Simulation summary

Compound & Case & Theory & Remark & Result \\
\hline
beta-gallium oxide & Mg$_{\mathrm{Ga}}$–Be$_{\mathrm{Ga}}$ center, charge -1, spin 1/2, on the Ga site with 4 O at a mean 1.84 Å and the Ga site with 6 O at a mean 2.00 Å, about C1 symmetry, nucleus: O with 3 Ga at 1.86 to 1.96 Å, 2.61 Å from the atom with the most spin & PBEsol on HSE06 geometries & - & ¹⁷O A$_{iso}$ -14.0 MHz; A$_{dip}$(¹⁷O) (A∥ = A$_{iso}$ + 2A_dip) -21.3 MHz; C$_Q$(¹⁷O) 3.59 MHz; local spin population from Voronoi analysis 0.132 electrons \\
the gas-phase protolysis Ru(CH2CHCH2)2(cod) + CH3OH → Ru(CH2CHCH2)(CH3O)(cod) + CH3CHCH2 & cod: 1,5-cyclooctadiene & PW6B95-D3(BJ)//ωB97X-D3(BJ) & the same calculation in ωB97M-V missed its lab check on transition metals' reaction enthalpies & heat of reaction ΔH at 298 K 57.3 kJ/mol \\